Calculated properties

We ran r²SCAN+rVV10 on ZnMgSe2 (No. 115) and found that its density is 4.25 g/cm³, its energy above competing phases is 30 meV/atom and its cohesive energy is 3.35 eV/atom.